{"formula": "W-site-doped 2H-WSe2 (P63/mmc) with an atomic ratio Re/(W + Re) of 4.17% (6.7×10²⁰ cm⁻³)", "case": "bulk layered crystal, periodic array of neutral dopants, at the undoped r2SCAN+rVV10 lattice, site symmetry mm2", "xc": "r2SCAN+rVV10", "remark": "not checked against measurements; another form is close in energy, and other methods may prefer it", "mean Re nearest-neighbour bond length [Å]": 2.518, "shortest Re nearest-neighbor distance [Å]": 2.481, "longest Re nearest-neighbor bond length [Å]": 2.537, "magnitude of the Re off-centring from the lattice site [Å]": 0.16, "magnetic moment per dopant atom [μ_B]": 0.95, "mean undoped-host bond length at the substitution site [Å]": 2.533}